Computed values

| compound | system | functional | remark | relative energy ΔE of the reactant complex (free gas + empty glass = 0) [eV] |
|---|---|---|---|---|
| Si40O70 model of amorphous SiOₓ with x = 1.75 | reaction Si-O + HCl → Si-Cl + H-O of one molecule with one Si-O bond, at one 1.64 Å bond picked for a low product, with the attacked Si bonded to 3 O and 1 Si, and the leaving O to 2 Si at an angle of 139° to the bond | rev-vdW-DF2 on r²SCAN+rVV10 geometries | not checked against measurements; the glass is a bond-switching model | 0.73 |
| amorphous SiOCN with 11% H (modelled as Si40O40N18C10H14) | reaction Si-O + HCl → Si-Cl + H-O of one molecule with one Si-O bond, at one 1.66 Å bond picked as typical, with the attacked Si bonded to 2 O, 1 N and 1 C, and the leaving O to 2 Si at an angle of 120° to the bond | rev-vdW-DF2 on r²SCAN+rVV10 geometries | not checked against measurements; the glass is a bond-switching model | -0.01 |
| amorphous GeSe2 | reaction Se-Se + H2 → Se-H + H-Se of one molecule with one Se-Se bond, at one 2.41 Å bond picked for a low transition state, with the attacked Se bonded to 1 Ge and 1 Se, and the leaving Se to 1 Se and 1 Ge at an angle of 96° to the bond | PBE0-D3(BJ) on r²SCAN+rVV10 geometries | not checked against measurements; a learned potential made the glass | 0.07 |
| amorphous HfSiO4 | reaction Si-O + HBr → Si-Br + H-O of one molecule with one Si-O bond, at one 1.61 Å bond picked for a low transition state, with the attacked Si bonded to 4 O, and the leaving O to 1 Si and 1 Hf at an angle of 109° to the bond | rev-vdW-DF2 on r²SCAN+rVV10 geometries | not checked against measurements; a learned potential made the glass; other bonds change too; the search is unsure in glasses with a metal; the molecule is no longer intact at the start | -0.01 |